{"formula": "W₂Nb₂CN₃", "sg": "P3m1", "case": "Ti(Nb) (site 1 of 4), 25% Ti", "xc": "DFT (r2SCAN)", "lattice constant a [Å]": 2.910, "lattice constant c [Å]": 22.77, "mean distance from the doped site to its 6 nearest neighbours [Å]": 2.208, "change in volume per atom [%]": -1.372}
{"formula": "In₃TiMg₂S₈", "sg": "R-3m", "case": "Ca(Mg), 1 in 4", "xc": "DFT (PBEsol)", "lattice constant a [Å]": 7.619, "lattice constant c [Å]": 18.50, "mean distance from the doped site to its 4 nearest neighbours [Å]": 2.605, "change in volume per atom [%]": 2.491}
{"formula": "In5Sn2Bi5", "sg": "C2/m", "case": "Ge substituting for Bi (12-fold site), 1 in 15", "xc": "DFT (PBEsol)", "lattice constant a [Å]": 11.31, "lattice constant b [Å]": 5.136, "lattice constant c [Å]": 12.49, "mean distance from the doped site to its 12 nearest neighbours [Å]": 3.354, "change in volume per atom [%]": -1.413}
{"formula": "SrAg2GeSi", "sg": "I4mm", "case": "Al substituting for Si, 1 in 5", "xc": "DFT (r2SCAN)", "lattice constant a [Å]": 4.444, "lattice constant c [Å]": 10.63, "mean distance from the doped site to its 5 nearest neighbours [Å]": 2.599, "change in volume per atom [%]": 0.914}
{"formula": "tricalcium divanadate (Ca₃V₂O₈)", "sg": "C2/m", "xc": "hybrid DFT (HSE06)", "lattice constant a [Å]": 9.981, "lattice constant b [Å]": 5.516, "lattice constant c [Å]": 6.766}
{"formula": "W2Sn2S7Se", "sg": "Cm", "xc": "DFT (r2SCAN)", "lattice constant a [Å]": 12.92, "lattice constant b [Å]": 6.877, "lattice constant c [Å]": 7.580}
{"formula": "GaAl2BAs4", "sg": "Pmm2", "xc": "DFT (r2SCAN)", "lattice constant a [Å]": 3.835, "lattice constant b [Å]": 7.720, "lattice constant c [Å]": 5.511}
{"formula": "V2S3", "sg": "R-3c", "experiment": "V2S3 (phase not stated): density 4.7 g/cm³ (specific gravity)", "xc": "DFT (PBEsol)", "lattice constant a [Å]": 5.575, "lattice constant c [Å]": 16.66, "density [g/cm³]": 4.399, "mean distance to the nearest neighbour [Å]": 2.303, "shortest distance between two atoms [Å]": 2.303}